Simulation summary

Task: estimate the PBEsol+DMFT at 600 K with a fixed double counting, paramagnetic result for In3Ti2S8 in Imm2 (double counting: fixed, bands: pbesol, kelvin: 600).
Answer: energy gap from paramagnetic DMFT 0.0 eV, DMFT mass enhancement 1.90, DMFT Sommerfeld coefficient per mole of formula units 34.5 mJ/(mol K²), largest long-lived local moment along one axis in paramagnetic DMFT 0.40 μ_B and largest single-axis instantaneous local moment from dynamical mean-field theory 1.48 μ_B

Q: What does PBEsol+DMFT at 600 K with a fixed double counting, paramagnetic give for Nb₃Mn in Pm3̄n (double counting: fixed, bands: pbesol, kelvin: 600)?
A: The energy gap from paramagnetic DMFT is 0.0 eV, the DMFT mass enhancement is 1.45, the DMFT Sommerfeld coefficient per mole of formula units is 13.8 mJ/(mol K²), the largest long-lived local moment along one axis in paramagnetic DMFT is 0.90 μ_B and the largest single-axis instantaneous local moment from dynamical mean-field theory is 2.31 μ_B.